Calculated properties

Compound & Space group & lab value & Theory & Result \\
\hline
Cu2Mn3S4 & Cc & - & r²SCAN & ρ 4.09 g/cc; energy relative to competing phases 19 meV/atom; cohesive energy 4.05 eV atom⁻¹ \\
Mo3Sc4 & R-3 & - & r²SCAN & ρ 5.67 g/cc; energy relative to competing phases 155 meV/atom; cohesive energy 4.56 eV atom⁻¹; density of states at the Fermi level 0.70 per eV per atom \\
F6SiZn & R-3 & - & r²SCAN & ρ 3.90 g/cc; energy relative to competing phases -31 meV/atom; cohesive energy 4.54 eV atom⁻¹ \\
OSn & P2_13 & OSn (P4/nmm): cohesive energy 837.1 kJ/mol (standard enthalpy of atomisation at 298 K); OSn (tP4, P4/nmm): density 6.45 g/cm³ & r²SCAN & ρ 6.16 g/cc; energy relative to competing phases 150 meV/atom; cohesive energy 4.30 eV atom⁻¹ \\
Ca4Sn3S5 & I4/mmm & - & r2SCAN+rVV10 & ρ 3.76 g/cc; energy relative to competing phases 178 meV/atom; cohesive energy 4.45 eV atom⁻¹; density of states at the Fermi level 0.14 per eV per atom \\
B2N2ScZr2 & R-3m & - & optB86b-vdW & ρ 5.95 g/cc; energy relative to competing phases 29 meV/atom; density of states at the Fermi level 0.16 per eV per atom \\
BiInSe2 & R-3m & - & r2SCAN+rVV10 & ρ 7.13 g/cc; energy relative to competing phases 90 meV/atom; cohesive energy 3.08 eV atom⁻¹; density of states at the Fermi level 0.03 per eV per atom \\
CoOs2P6 & P-1 & - & r²SCAN & ρ 8.10 g/cc; energy relative to competing phases 24 meV/atom; cohesive energy 5.14 eV atom⁻¹ \\
MoO3 & Pmc2_1 & MoO3 (Pnma): density 4.7 g/cm³ (given as relative density); MoO3 (orthorhombic, Pnma): cohesive energy 2136 kJ/mol (atomization energy at 0 K) & r²SCAN & ρ 4.37 g/cc; cohesive energy 5.59 eV atom⁻¹ \\
CaCo2B2 & Fddd & - & r²SCAN & ρ 5.00 g/cc; cohesive energy 5.08 eV atom⁻¹; density of states at the Fermi level 0.204 per eV per atom \\
Al2LiPS2 & Cmc2_1 & - & r²SCAN & ρ 2.15 g/cc; energy relative to competing phases 14 meV/atom; cohesive energy 4.23 eV atom⁻¹ \\
Li2GeSe3 & Imm2 & - & r2SCAN+rVV10 & ρ 3.87 g/cc; energy relative to competing phases 13 meV/atom; cohesive energy 3.44 eV atom⁻¹ \\
Ge2Mg2PdZn & P-4m2 & - & r²SCAN & ρ 5.78 g/cc; energy relative to competing phases 46 meV/atom; density of states at the Fermi level 0.28 per eV per atom \\
BeO & F-43m & BeO (P63mc): cohesive energy 283 kcal/mol (four-coordinate structure); BeO (alpha, hexagonal, P63mc): density 3 g/cm³ & r2SCAN+rVV10 & ρ 3.05 g/cc; energy relative to competing phases 7 meV/atom; cohesive energy 6.38 eV atom⁻¹ \\
Ti2MoGeC & Cmcm & - & GGA-PBEsol & ρ 6.90 g/cc; energy relative to competing phases 42 meV/atom; density of states at the Fermi level 0.47 per eV per atom \\
CaO6Pt3 & C2/m & - & r²SCAN & ρ 8.56 g/cc; energy relative to competing phases 226 meV/atom; cohesive energy 4.63 eV atom⁻¹ \\